Simulation summary

PBE+U predicts that ordered ZnSe₀.₅Te₀.₅ (space group P3m1) has a lowest zone-center optical phonon frequency (negative if imaginary) of 44.79 1/cm.

LAK predicts that AgAu (space group Pm3̄m) (remark: doubtful) has an avg. Fermi velocity v_F of 12.45 10⁵ m/s.

PBE+D3(BJ) gives AlBNSb (space group P6̄m2) a cell volume per atom of 16.0 Å3/atom.

DFT (LDA) predicts that ordered Sc₀.₈₇₅In₀.₁₂₅N (space group C2/m) ([010] axis strained uniaxially by +1.5%) has a calculated minimum direct band gap of 0.351 eV.

MACE-MPA-0 (machine-learned potential) predicts that TaNbRu2Co2 (space group Imm2) (-1% uniaxial strain along [010]) has a cell volume per atom of 14.1 Å3/atom.

MACE-MPA-0 (machine-learned potential) predicts that CGeSi₂ (space group Pmn2₁) (+1.2% [001]/[010] shear strain) (remark: doubtful: it relaxed to a cell whose proportions differ from the given one's by over 8%) has an elastic strain energy of 0.421 meV atom⁻¹ and a stress in shear of 0.761 GPa.

DFT (PBE) gives C₂CoGeMn₄ (space group Fmm2) a formation enthalpy of 0.12 eV per atom.

PET-OMAD-S (machine-learned potential) gives ordered Cd₀.₇₅Zn₀.₂₅Te₀.₅Se₀.₅ (space group Cmm2) ([010] axis strained uniaxially by +0.75%) a cell volume per atom of 29.6 Å3/atom.

DFT (PBE) predicts that wurtzite AlN (space group P6₃mc) ([112̄0] axis strained uniaxially by +1%) has an average lateral strain of -0.246 %.

PBE+D3 predicts that CdCu₂O₆Sn₃ (space group P4mm) (-1.5% biaxial strain parallel to (001)) has a magnetic moment per atom of 0.00 μ_B/atom.

MACE-MPA-0 (machine-learned potential) gives B₂MnTa (space group Amm2) (+0.75% biaxial strain parallel to (010)) (remark: doubtful: it relaxed to a cell whose proportions differ from the given one's by over 8%) a cell volume per atom of 9.8 Å3/atom.

PET-OMat-S (machine-learned potential) predicts that TiVO4 (space group I-4m2) (+2.4% biaxial strain in the (110) plane) has a cell volume per atom of 11.9 Å3/atom.